Relaxed structures from a DFT study of Zn on B's site in Al7BN8 (Cm)

They can include metastable forms and reference structures, such as a clean host or a free molecule. Learned potentials proposed many of the starting structures, and made any amorphous part.

A periodic cell (Al42B5N48Zn, charge +1), relaxed in HSE06:
96
Lattice="9.7657 0 0.0055 4.8829 -9.1373 0.0027 -0.0177 0 -10.5579" pbc="T T T"
Al -0.004 -0.001 -10.556
Al 5.002 -6.078 -10.543
N 12.894 -6.093 -10.531
Al 9.884 -3.062 -10.54
N 8.01 -3.047 -10.534
N 3.117 -0.001 -10.524
Al 5 -0.001 -10.54
Al 7.37 -7.59 -9.707
N 10.385 -7.591 -9.656
Al 12.258 -7.586 -9.668
Al 7.371 -1.555 -9.671
Al 2.484 -1.546 -9.713
N 5.499 -1.55 -9.66
N 5.479 -7.63 -9.643
Al 2.482 -4.614 -9.643
N 10.363 -4.599 -9.619
N 5.48 -4.54 -9.623
Al 7.366 -4.525 -9.64
N 10.36 -1.51 -9.637
N 7.997 -7.44 -7.968
N 3.114 -1.705 -7.974
Al 4.897 -7.552 -7.889
Al 9.876 -7.581 -7.875
Al 4.945 -4.574 -7.851
Al 4.996 -1.556 -7.878
Al 9.768 -1.587 -7.885
N 12.741 -7.486 -7.796
N 3.023 -4.775 -7.784
Al 9.823 -4.566 -7.849
N 7.9 -4.369 -7.782
N 7.847 -1.658 -7.798
Zn 7.439 -9.134 -7.017
N 5.531 -6.089 -6.993
N 10.597 -6.084 -6.994
B 12.226 -6.082 -6.986
Al 7.383 -6.005 -6.983
Al 2.497 -3.131 -6.982
N 5.709 -3.059 -6.998
N 10.413 -3.053 -6.991
B 7.341 -3.045 -6.998
N 0.463 -0.005 -7.018
N 5.478 0 -6.985
Al 7.354 -0.002 -6.966
N 12.746 -6.097 -5.394
N 7.859 -3.039 -5.399
Al 4.886 -6.09 -5.268
N 3.12 -3.046 -5.251
Al 9.765 -3.047 -5.265
N 8.006 -6.093 -5.25
Al 9.89 -6.09 -5.244
Al 5.005 -3.05 -5.248
Al 0.079 -0.002 -5.191
Al 4.903 0.001 -5.213
N 7.962 0.001 -5.229
N 3.029 0 -5.063
N 5.498 -4.594 -4.356
Al 7.38 -4.594 -4.358
Al 2.498 -4.543 -4.358
N 10.379 -4.544 -4.353
N 5.48 -7.587 -4.338
N 10.388 -7.62 -4.334
Al 12.263 -7.63 -4.333
Al 7.378 -7.546 -4.276
Al 2.493 -1.589 -4.28
N 10.362 -1.555 -4.334
N 5.503 -1.521 -4.337
Al 7.38 -1.504 -4.336
Al 4.959 -7.62 -2.553
Al 9.845 -7.594 -2.554
Al 4.961 -4.561 -2.577
Al 9.844 -4.58 -2.572
Al 4.96 -1.546 -2.557
N 12.806 -7.752 -2.497
N 7.923 -7.444 -2.462
N 7.927 -4.687 -2.525
N 3.045 -4.453 -2.528
N 3.037 -1.696 -2.465
Al 9.841 -1.52 -2.55
N 7.923 -1.389 -2.501
Al 7.398 -9.136 -1.698
N 5.712 -6.084 -1.733
B 7.356 -6.071 -1.708
N 10.438 -6.084 -1.705
Al 12.274 -6.088 -1.696
B 2.471 -3.061 -1.709
N 5.554 -3.056 -1.709
Al 7.391 -3.051 -1.698
N 10.595 -3.055 -1.73
N 0.673 -0.001 -1.713
N 5.71 -0.001 -1.737
B 7.347 0 -1.72
N 7.864 -6.053 -0.16
N 2.979 -3.089 -0.161
N 7.872 -0.002 -0.133
Al 9.764 -6.085 0.001
Al 4.88 -3.056 -0.003

A periodic cell (Al42B5N48Zn, charge +1), relaxed in HSE06 with forces of up to 0.18 eV/Å left:
96
Lattice="9.7657 0 0.0055 4.8829 -9.1373 0.0027 -0.0177 0 -10.5579" pbc="T T T"
Al 5.005 -6.078 -10.536
Al 9.752 -6.089 -10.546
N 12.895 -6.095 -10.533
Al 4.87 -3.051 -10.55
Al 9.887 -3.061 -10.533
N 8.013 -3.045 -10.534
Al -0.002 -0.002 -10.548
N 3.119 0 -10.522
Al 5.002 -0.002 -10.534
Al 7.371 -7.593 -9.692
N 10.394 -7.592 -9.662
Al 12.257 -7.59 -9.66
Al 7.373 -1.551 -9.663
Al 2.489 -1.542 -9.695
N 5.509 -1.548 -9.665
N 5.48 -7.629 -9.64
Al 2.486 -4.618 -9.634
N 10.364 -4.599 -9.618
N 5.482 -4.541 -9.62
Al 7.37 -4.523 -9.631
N 10.363 -1.511 -9.634
N 8.007 -7.441 -7.964
N 3.123 -1.7 -7.968
Al 9.873 -7.573 -7.881
Al 4.877 -7.536 -7.89
Al 4.99 -1.566 -7.883
Al 9.757 -1.604 -7.884
N 12.746 -7.489 -7.799
N 3.023 -4.77 -7.784
Al 4.945 -4.576 -7.84
Al 9.827 -4.565 -7.838
N 7.907 -4.372 -7.782
N 7.857 -1.659 -7.798
Zn 7.52 -9.136 -7.02
N 5.535 -6.09 -6.99
N 10.597 -6.078 -6.996
B 12.221 -6.083 -6.992
Al 7.38 -6.013 -6.987
Al 2.497 -3.126 -6.989
N 5.713 -3.059 -7
B 7.339 -3.05 -6.999
N 10.418 -3.049 -6.987
N 0.447 0 -7.013
N 5.469 -0.001 -6.987
Al 7.346 -0.002 -6.973
N 12.743 -6.1 -5.399
N 7.86 -3.042 -5.399
Al 4.879 -6.093 -5.274
Al 9.887 -6.092 -5.252
N 3.12 -3.047 -5.252
Al 5.004 -3.046 -5.255
Al 9.759 -3.045 -5.271
N 8.004 -6.095 -5.25
Al 0.068 -0.002 -5.177
Al 4.894 -0.002 -5.21
N 7.965 -0.001 -5.233
N 3.031 -0.001 -5.063
N 5.489 -4.594 -4.356
Al 7.376 -4.595 -4.371
Al 2.494 -4.546 -4.372
N 10.372 -4.542 -4.353
N 5.475 -7.583 -4.335
Al 7.369 -7.551 -4.288
N 10.386 -7.618 -4.335
Al 12.255 -7.632 -4.346
Al 2.485 -1.586 -4.294
N 10.359 -1.557 -4.331
N 5.506 -1.522 -4.336
Al 7.374 -1.506 -4.348
Al 4.959 -7.616 -2.557
Al 9.845 -7.597 -2.564
Al 4.962 -4.562 -2.58
Al 9.846 -4.576 -2.577
Al 4.964 -1.541 -2.566
Al 9.84 -1.521 -2.554
N 12.8 -7.753 -2.499
N 7.917 -7.445 -2.463
N 7.917 -4.686 -2.528
N 3.035 -4.455 -2.531
N 3.033 -1.696 -2.468
N 7.918 -1.389 -2.503
Al 7.396 -9.134 -1.69
N 5.713 -6.082 -1.731
B 7.362 -6.073 -1.704
N 10.427 -6.084 -1.708
Al 12.273 -6.091 -1.692
B 2.477 -3.058 -1.705
N 5.545 -3.058 -1.711
N 10.596 -3.055 -1.728
Al 7.391 -3.044 -1.694
N 0.666 -0.001 -1.714
N 5.711 0 -1.737
B 7.351 0 -1.715
N 7.863 -6.053 -0.159
N 2.981 -3.087 -0.161
N 7.881 -0.002 -0.134

A periodic cell (Al42B5N48Zn, charge +1), relaxed in DD-RSH-CAM with forces of up to 0.19 eV/Å left:
96
Lattice="9.7657 0 0.0055 4.8829 -9.1373 0.0027 -0.0177 0 -10.5579" pbc="T T T"
Al 5.001 -6.077 -10.544
N 12.895 -6.091 -10.532
Al 9.882 -3.063 -10.54
N 8.01 -3.049 -10.535
N 3.115 -0.001 -10.521
Al 4.999 -0.001 -10.538
Al 7.372 -7.589 -9.705
N 10.389 -7.592 -9.657
Al 12.256 -7.587 -9.679
Al 7.37 -1.556 -9.68
Al 2.485 -1.549 -9.711
N 5.503 -1.548 -9.663
N 5.48 -7.629 -9.642
Al 2.479 -4.616 -9.643
N 10.362 -4.599 -9.62
N 5.477 -4.541 -9.623
Al 7.362 -4.524 -9.639
N 10.36 -1.511 -9.638
N 8.004 -7.431 -7.972
N 3.121 -1.712 -7.977
Al 9.88 -7.576 -7.881
Al 4.898 -7.537 -7.896
Al 5.003 -1.56 -7.884
Al 9.766 -1.6 -7.893
N 12.742 -7.492 -7.797
N 3.026 -4.771 -7.781
Al 4.947 -4.575 -7.85
Al 9.825 -4.564 -7.849
N 7.903 -4.374 -7.779
N 7.846 -1.658 -7.798
Zn 7.491 -9.13 -7.015
N 5.533 -6.089 -6.991
N 10.599 -6.083 -6.993
B 12.227 -6.07 -6.979
Al 7.382 -6.008 -6.983
Al 2.496 -3.127 -6.982
N 5.708 -3.058 -6.998
B 7.342 -3.055 -6.997
N 10.413 -3.053 -6.989
N 0.422 -0.004 -7.016
N 5.471 0 -6.985
Al 7.353 -0.005 -6.965
N 12.747 -6.094 -5.393
N 7.863 -3.042 -5.4
Al 4.884 -6.091 -5.268
N 3.12 -3.044 -5.252
Al 9.765 -3.047 -5.265
Al 9.792 -9.136 -5.203
N 8.004 -6.093 -5.25
Al 9.889 -6.091 -5.243
Al 5.006 -3.049 -5.247
Al 0.073 0 -5.176
N 7.958 -0.001 -5.227
N 3.034 0.001 -5.053
N 5.5 -4.595 -4.358
Al 7.379 -4.594 -4.359
Al 2.497 -4.541 -4.358
N 10.38 -4.544 -4.355
N 5.48 -7.586 -4.336
N 10.391 -7.618 -4.332
Al 12.262 -7.627 -4.335
Al 7.377 -7.547 -4.276
Al 2.492 -1.589 -4.28
N 10.362 -1.553 -4.334
N 5.504 -1.521 -4.336
Al 7.378 -1.51 -4.337
Al 4.956 -7.619 -2.552
Al 9.843 -7.592 -2.554
Al 4.961 -4.559 -2.58
Al 9.843 -4.58 -2.576
Al 4.958 -1.547 -2.557
Al 9.838 -1.52 -2.55
N 12.804 -7.749 -2.499
N 7.922 -7.447 -2.463
N 7.926 -4.686 -2.526
N 3.045 -4.457 -2.529
N 3.036 -1.694 -2.466
N 7.923 -1.393 -2.502
N 5.711 -6.082 -1.732
B 7.356 -6.075 -1.705
N 10.436 -6.082 -1.707
Al 12.27 -6.088 -1.695
B 2.47 -3.061 -1.708
N 5.551 -3.057 -1.709
Al 7.385 -3.053 -1.698
N 10.593 -3.055 -1.728
N 0.67 -0.001 -1.714
Al 2.509 0 -1.696
N 5.707 0 -1.735
B 7.344 -0.002 -1.721
N 7.865 -6.054 -0.158
N 2.98 -3.089 -0.16
N 7.877 -0.004 -0.131
Al 9.765 -6.085 -0.001
Al 4.881 -3.055 -0.003
Al 0.014 -0.001 0

A periodic cell (Al42B5N48Zn, charge +1, net moment 2 μB), relaxed in DD-RSH-CAM with forces of up to 0.10 eV/Å left:
96
Lattice="9.7657 0 0.0055 4.8829 -9.1373 0.0027 -0.0177 0 -10.5579" pbc="T T T"
Al -0.009 -0.001 -10.552
Al 4.999 -6.079 -10.54
N 12.894 -6.095 -10.534
Al 9.88 -3.06 -10.537
N 8.01 -3.044 -10.535
N 3.112 -0.001 -10.509
Al 4.997 0.001 -10.537
Al 7.364 -7.58 -9.712
N 10.387 -7.586 -9.666
Al 12.25 -7.59 -9.676
Al 2.479 -1.558 -9.714
N 5.499 -1.552 -9.669
Al 7.363 -1.552 -9.677
N 5.482 -7.63 -9.633
Al 2.477 -4.626 -9.64
N 10.361 -4.598 -9.62
N 5.479 -4.542 -9.623
Al 7.361 -4.516 -9.636
N 10.363 -1.509 -9.629
N 8.02 -7.417 -7.96
N 3.136 -1.724 -7.963
Al 9.901 -7.554 -7.888
Al 4.863 -7.529 -7.893
Al 5.018 -1.583 -7.89
Al 9.741 -1.61 -7.889
N 12.737 -7.496 -7.806
N 3.025 -4.768 -7.788
Al 4.939 -4.584 -7.85
Al 9.822 -4.556 -7.846
N 7.906 -4.372 -7.781
N 7.849 -1.65 -7.806
Zn 7.547 -9.135 -7.178
N 5.532 -6.092 -6.988
N 10.599 -6.068 -6.988
B 12.205 -6.081 -6.99
Al 7.37 -5.994 -6.977
Al 2.486 -3.149 -6.981
N 5.712 -3.07 -6.994
B 7.324 -3.058 -6.999
N 10.415 -3.046 -6.986
N 0.433 -0.001 -7.009
N 5.456 0 -7.001
Al 7.345 -0.003 -6.983
N 12.747 -6.1 -5.393
N 7.863 -3.04 -5.394
Al 4.873 -6.09 -5.272
N 3.121 -3.052 -5.251
Al 9.754 -3.049 -5.269
Al 9.867 -9.136 -5.216
N 8.003 -6.086 -5.246
Al 9.886 -6.083 -5.244
Al 5.004 -3.055 -5.248
Al 0.042 -0.001 -5.165
N 7.946 -0.002 -5.237
N 3.09 0 -4.97
Al 2.494 -4.556 -4.362
N 5.497 -4.598 -4.355
Al 7.376 -4.582 -4.358
N 10.38 -4.54 -4.353
N 5.483 -7.589 -4.338
N 10.39 -7.613 -4.332
Al 12.26 -7.625 -4.338
Al 7.354 -7.496 -4.251
Al 2.469 -1.644 -4.257
N 5.505 -1.523 -4.335
Al 7.377 -1.514 -4.34
N 10.366 -1.55 -4.337
Al 9.851 -7.595 -2.554
Al 4.961 -4.559 -2.579
Al 9.843 -4.58 -2.577
Al 4.968 -1.544 -2.557
N 12.807 -7.748 -2.504
Al 4.953 -7.622 -2.548
N 7.933 -7.462 -2.459
N 7.925 -4.687 -2.523
N 3.043 -4.452 -2.526
N 3.046 -1.681 -2.463
Al 9.836 -1.516 -2.547
N 7.924 -1.392 -2.506
N 5.713 -6.083 -1.73
B 7.348 -6.06 -1.696
N 10.437 -6.081 -1.71
Al 12.272 -6.089 -1.696
B 2.463 -3.075 -1.703
N 5.554 -3.057 -1.712
Al 7.389 -3.05 -1.698
N 10.595 -3.053 -1.728
N 0.672 0 -1.709
Al 2.508 -0.001 -1.686
N 5.71 0 -1.734
B 7.346 -0.002 -1.716
N 7.865 -6.047 -0.156
N 2.983 -3.094 -0.155
N 7.879 -0.003 -0.13
Al 9.767 -6.082 -0.004
Al 4.884 -3.059 -0.007

A periodic cell (Al42B5N48Zn, charge -1), relaxed in DD-RSH-CAM with forces of up to 0.10 eV/Å left:
96
Lattice="9.7657 0 0.0055 4.8829 -9.1373 0.0027 -0.0177 0 -10.5579" pbc="T T T"
Al 0.004 0 -10.552
Al 5.003 -6.084 -10.538
N 12.895 -6.088 -10.535
N 8.013 -3.05 -10.538
Al 9.886 -3.054 -10.535
N 3.118 0 -10.523
Al 5.002 0 -10.539
Al 7.376 -7.589 -9.685
N 10.401 -7.59 -9.673
Al 12.257 -7.583 -9.662
Al 7.374 -1.555 -9.666
Al 2.493 -1.549 -9.688
N 5.518 -1.548 -9.677
N 5.483 -7.628 -9.636
Al 2.484 -4.611 -9.64
N 10.365 -4.598 -9.626
N 5.482 -4.54 -9.628
Al 7.366 -4.526 -9.637
N 10.366 -1.51 -9.633
N 8.039 -7.417 -7.98
N 3.157 -1.721 -7.984
Al 4.876 -7.587 -7.862
Al 9.879 -7.576 -7.887
Al 4.996 -1.563 -7.891
Al 9.76 -1.55 -7.86
N 12.735 -7.472 -7.806
N 3.024 -4.761 -7.791
Al 4.94 -4.585 -7.849
Al 9.822 -4.554 -7.846
N 7.906 -4.377 -7.789
N 7.853 -1.665 -7.81
N 5.537 -6.095 -6.998
N 10.599 -6.07 -6.998
B 12.209 -6.094 -7.011
Al 7.384 -6.023 -6.997
Al 2.501 -3.115 -7.001
N 5.716 -3.068 -7.001
B 7.325 -3.045 -7.013
N 10.42 -3.042 -6.996
N 0.465 0 -7.022
Zn 2.51 -0.001 -7.022
N 5.491 -0.001 -6.992
Al 7.372 -0.001 -6.969
N 12.756 -6.098 -5.391
N 7.874 -3.04 -5.394
Al 4.885 -6.099 -5.279
N 8.006 -6.093 -5.253
Al 9.889 -6.09 -5.253
N 3.124 -3.045 -5.256
Al 5.007 -3.049 -5.256
Al 9.768 -3.039 -5.277
Al 0.054 -0.001 -5.242
Al 4.91 -0.001 -5.211
N 7.946 0 -5.214
N 3.078 0 -5.038
N 5.498 -4.597 -4.359
Al 7.38 -4.593 -4.373
Al 2.497 -4.545 -4.376
N 10.381 -4.541 -4.357
N 5.482 -7.594 -4.344
Al 7.377 -7.567 -4.296
N 10.397 -7.607 -4.33
Al 12.256 -7.632 -4.343
Al 2.495 -1.572 -4.298
N 5.515 -1.53 -4.333
Al 7.374 -1.506 -4.346
N 10.366 -1.545 -4.342
Al 4.961 -7.625 -2.567
Al 9.842 -7.59 -2.565
Al 4.963 -4.562 -2.584
Al 9.846 -4.577 -2.582
Al 4.96 -1.548 -2.569
Al 9.844 -1.513 -2.564
N 12.81 -7.744 -2.498
N 7.922 -7.446 -2.468
N 7.929 -4.681 -2.533
N 3.046 -4.457 -2.536
N 3.04 -1.692 -2.47
N 7.928 -1.393 -2.501
N 5.712 -6.085 -1.733
B 7.357 -6.079 -1.708
N 10.438 -6.079 -1.709
Al 12.275 -6.089 -1.697
B 2.474 -3.059 -1.711
N 5.555 -3.058 -1.713
N 10.595 -3.052 -1.731
Al 7.392 -3.049 -1.7
N 0.677 0 -1.714
Al 2.515 0 -1.698
N 5.711 0 -1.74
B 7.35 0 -1.714
N 7.866 -6.053 -0.16
N 2.984 -3.085 -0.163
N 7.889 0 -0.127
Al 9.766 -6.089 0.001
Al 4.883 -3.049 -0.002

A periodic cell (Al42B5N48Zn, charge -2, net moment 1 μB), relaxed in DD-RSH-CAM with forces of up to 0.15 eV/Å left:
96
Lattice="9.7657 0 0.0055 4.8829 -9.1373 0.0027 -0.0177 0 -10.5579" pbc="T T T"
Al 4.882 -9.135 -10.551
N 7.992 -9.132 -10.511
Al 5.001 -6.085 -10.547
N 8.004 -3.055 -10.53
Al 9.878 -3.046 -10.535
Al 4.993 -0.009 -10.538
Al 7.376 -7.583 -9.682
N 10.399 -7.594 -9.683
Al 12.259 -7.585 -9.695
Al 2.487 -4.611 -9.675
N 5.511 -1.553 -9.667
Al 7.368 -1.563 -9.651
Al 2.489 -1.541 -9.672
N 5.484 -7.624 -9.635
N 10.366 -4.594 -9.636
N 5.485 -4.545 -9.628
Al 7.368 -4.533 -9.634
N 10.362 -1.505 -9.626
N 8.036 -7.417 -7.976
N 3.152 -1.712 -7.965
Al 4.872 -7.581 -7.863
Al 9.879 -7.575 -7.896
Al 9.825 -4.553 -7.855
Al 4.992 -1.562 -7.882
Al 9.758 -1.55 -7.855
N 12.734 -7.48 -7.843
N 3.024 -4.75 -7.832
Al 4.937 -4.59 -7.85
N 7.908 -4.378 -7.786
N 7.852 -1.667 -7.796
N 5.342 -9.135 -7.018
Zn 7.39 -9.134 -7.008
N 10.376 -9.134 -6.989
Al 12.258 -9.123 -6.961
N 5.534 -6.095 -6.985
N 10.587 -6.069 -7.019
B 12.213 -6.091 -7.043
Al 7.38 -6.023 -6.989
Al 2.505 -3.126 -6.996
N 5.714 -3.069 -6.998
B 7.328 -3.042 -7.005
N 10.422 -3.044 -6.996
N 12.738 -6.097 -5.515
N 7.879 -3.038 -5.393
Al 4.855 -6.1 -5.253
Al 9.905 -6.091 -5.257
Al 5.003 -3.05 -5.252
Al 9.778 -3.044 -5.271
Al 9.806 -9.133 -5.203
N 12.823 -9.116 -5.2
N 8.014 -6.094 -5.25
N 3.121 -3.067 -5.245
Al 0.048 0 -5.238
N 3.087 -0.005 -5.038
N 5.496 -7.606 -4.352
N 5.51 -4.588 -4.363
Al 7.386 -4.594 -4.366
N 10.394 -4.544 -4.359
Al 7.385 -7.571 -4.289
N 10.412 -7.605 -4.332
Al 12.291 -7.57 -4.306
Al 2.529 -4.604 -4.339
Al 2.5 -1.579 -4.291
N 5.517 -1.531 -4.332
Al 7.377 -1.497 -4.339
N 10.368 -1.544 -4.342
Al 4.914 -7.597 -2.581
Al 9.864 -7.597 -2.565
Al 4.917 -4.592 -2.595
Al 9.867 -4.573 -2.581
Al 4.951 -1.559 -2.564
Al 9.837 -1.502 -2.561
N 7.938 -7.442 -2.464
N 7.942 -4.692 -2.527
N 3.011 -4.321 -2.474
N 3.035 -1.652 -2.463
N 7.925 -1.431 -2.497
N 12.778 -7.876 -2.439
Al 12.318 -6.09 -1.8
N 5.55 -9.118 -1.715
Al 7.389 -9.117 -1.693
N 5.734 -6.086 -1.726
B 7.369 -6.077 -1.71
N 10.46 -6.081 -1.72
N 5.547 -3.078 -1.716
Al 7.384 -3.071 -1.7
B 2.475 -3.026 -1.703
N 10.576 -3.03 -1.722
N 5.693 -0.026 -1.729
B 7.348 -0.039 -1.705
N 7.883 -6.052 -0.154
N 2.982 -3.058 -0.141
N 7.887 -0.028 -0.103
Al 9.784 -6.089 -0.014
N 12.913 -6.089 -0.024
Al 4.88 -3.053 -0.004

A periodic cell (Al42B5N48Zn, charge -3), relaxed in DD-RSH-CAM with forces of up to 0.15 eV/Å left:
96
Lattice="9.7657 0 0.0055 4.8829 -9.1373 0.0027 -0.0177 0 -10.5579" pbc="T T T"
N 7.981 -9.127 -10.51
N 7.993 -3.059 -10.531
Al 9.868 -3.037 -10.542
Al 4.982 -0.015 -10.545
Al 7.373 -7.577 -9.688
N 10.394 -7.596 -9.7
Al 12.258 -7.585 -9.738
Al 2.487 -4.61 -9.718
N 10.363 -4.589 -9.654
N 5.502 -1.557 -9.665
Al 2.483 -1.533 -9.661
N 5.483 -7.621 -9.643
N 5.485 -4.549 -9.637
Al 7.366 -4.539 -9.64
Al 7.36 -1.57 -9.645
N 10.355 -1.501 -9.625
N 8.032 -7.417 -7.981
N 3.148 -1.708 -7.954
Al 4.864 -7.576 -7.872
Al 9.876 -7.574 -7.912
N 12.73 -7.489 -7.892
N 3.021 -4.741 -7.881
Al 4.932 -4.594 -7.859
Al 9.824 -4.551 -7.871
Al 4.988 -1.562 -7.879
Al 9.753 -1.548 -7.855
N 7.906 -4.378 -7.792
N 7.848 -1.667 -7.792
N 10.576 -6.066 -7.05
B 12.216 -6.089 -7.088
N 5.336 -9.132 -7.024
Zn 7.386 -9.131 -7.002
N 10.377 -9.13 -6.998
Al 12.261 -9.106 -6.961
N 5.53 -6.094 -6.987
Al 7.376 -6.023 -6.988
Al 2.508 -3.141 -6.994
N 5.712 -3.07 -7.003
B 7.329 -3.04 -7.006
N 10.422 -3.045 -7.004
N 12.722 -6.098 -5.624
N 7.885 -3.033 -5.399
N 8.023 -6.094 -5.256
Al 9.922 -6.09 -5.27
Al 4.999 -3.055 -5.253
Al 9.787 -3.05 -5.273
Al 4.923 -9.132 -5.238
Al 9.817 -9.127 -5.204
N 12.819 -9.092 -5.195
Al 4.822 -6.101 -5.238
N 3.12 -3.091 -5.239
N 3.096 -0.01 -5.041
N 5.509 -7.613 -4.364
N 5.523 -4.583 -4.375
Al 7.392 -4.594 -4.368
N 10.402 -4.547 -4.367
Al 7.391 -7.573 -4.292
N 10.419 -7.602 -4.34
Al 12.321 -7.495 -4.271
Al 2.562 -4.68 -4.301
Al 2.502 -1.591 -4.294
N 5.516 -1.532 -4.338
Al 7.378 -1.485 -4.342
N 10.367 -1.543 -4.349
Al 4.863 -7.567 -2.604
Al 9.884 -7.6 -2.571
Al 4.867 -4.622 -2.616
Al 9.887 -4.567 -2.588
Al 4.941 -1.57 -2.568
Al 9.826 -1.491 -2.566
N 7.95 -7.439 -2.468
N 7.955 -4.696 -2.532
N 3.028 -1.615 -2.464
N 7.918 -1.468 -2.503
N 12.749 -7.967 -2.404
N 2.983 -4.226 -2.437
Al 12.354 -6.088 -1.914
N 5.539 -9.1 -1.726
Al 7.378 -9.096 -1.698
N 5.755 -6.087 -1.731
B 7.373 -6.079 -1.719
N 10.475 -6.079 -1.736
N 5.536 -3.095 -1.728
Al 7.374 -3.092 -1.707
B 2.471 -2.986 -1.697
N 10.56 -3.006 -1.72
B 7.341 -0.075 -1.7
N 5.677 -0.049 -1.727
N 7.893 -6.053 -0.158
N 12.913 -6.088 -0.074
N 2.979 -3.03 -0.129
N 7.882 -0.053 -0.092
Al 4.893 -9.132 -0.004
Al 5.015 -6.086 -0.01
Al 9.795 -6.087 -0.037
Al 4.875 -3.056 -0.015

A periodic cell (Al42B5N48Zn, net moment 1 μB), relaxed in DD-RSH-CAM:
96
Lattice="9.7657 0 0.0055 4.8829 -9.1373 0.0027 -0.0177 0 -10.5579" pbc="T T T"
Al 5.004 -6.077 -10.545
N 12.897 -6.09 -10.539
Al 9.886 -3.06 -10.542
N 8.014 -3.048 -10.541
N 3.117 0 -10.524
Al 4.999 0.001 -10.543
Al 7.374 -7.589 -9.698
N 10.396 -7.588 -9.675
Al 12.252 -7.586 -9.679
Al 7.367 -1.552 -9.682
Al 2.49 -1.548 -9.701
N 5.512 -1.548 -9.678
N 5.483 -7.628 -9.64
Al 2.483 -4.614 -9.644
N 10.364 -4.598 -9.624
N 5.482 -4.538 -9.627
Al 7.366 -4.523 -9.641
N 10.365 -1.509 -9.637
N 8.025 -7.427 -7.975
N 3.14 -1.71 -7.978
Al 9.887 -7.564 -7.896
Al 4.861 -7.529 -7.901
Al 4.941 -4.579 -7.851
Al 5.003 -1.572 -7.899
Al 9.739 -1.607 -7.897
N 12.738 -7.488 -7.811
N 3.024 -4.762 -7.789
Al 9.824 -4.558 -7.848
N 7.906 -4.377 -7.786
N 7.85 -1.652 -7.813
Zn 7.59 -9.136 -7.019
N 5.534 -6.093 -6.996
N 10.599 -6.069 -6.997
B 12.209 -6.079 -7
Al 7.378 -6.016 -6.992
Al 2.494 -3.121 -6.995
N 5.714 -3.066 -7.001
B 7.325 -3.057 -7.006
N 10.416 -3.043 -6.993
N 0.386 0 -7.019
N 5.458 0.001 -6.99
Al 7.34 -0.001 -6.977
N 12.752 -6.097 -5.4
N 7.87 -3.041 -5.402
Al 4.881 -6.092 -5.276
N 8.006 -6.094 -5.256
Al 9.888 -6.09 -5.251
N 3.124 -3.043 -5.259
Al 5.006 -3.047 -5.254
Al 9.763 -3.045 -5.273
Al 0.061 0 -5.173
Al 4.911 0 -5.196
N 7.961 0 -5.237
N 3.054 0 -5.054
N 5.502 -4.595 -4.364
Al 7.382 -4.594 -4.369
Al 2.499 -4.543 -4.372
N 10.384 -4.542 -4.361
N 5.486 -7.586 -4.342
Al 7.378 -7.554 -4.288
N 10.399 -7.611 -4.334
Al 12.259 -7.628 -4.346
Al 2.495 -1.583 -4.291
N 10.369 -1.551 -4.339
N 5.516 -1.525 -4.337
Al 7.377 -1.51 -4.348
Al 4.961 -7.62 -2.56
Al 9.847 -7.59 -2.564
Al 4.965 -4.558 -2.588
Al 9.848 -4.578 -2.585
Al 4.963 -1.546 -2.567
Al 9.845 -1.516 -2.558
N 12.811 -7.745 -2.505
N 7.926 -7.447 -2.468
N 7.931 -4.684 -2.532
N 3.049 -4.454 -2.535
N 3.042 -1.691 -2.472
N 7.93 -1.393 -2.507
N 10.595 -9.136 -1.738
N 5.712 -6.082 -1.734
B 7.357 -6.077 -1.71
N 10.437 -6.079 -1.711
Al 12.272 -6.087 -1.702
B 2.474 -3.061 -1.712
N 5.554 -3.057 -1.715
Al 7.389 -3.052 -1.704
N 10.595 -3.053 -1.731
N 0.676 0.001 -1.716
Al 2.514 0 -1.7
B 7.349 -0.001 -1.724
N 7.865 -6.053 -0.162
N 2.982 -3.085 -0.164
N 7.886 -0.001 -0.136
Al 9.765 -6.085 -0.005
Al 4.882 -3.051 -0.008
Al 0.016 0 -0.001
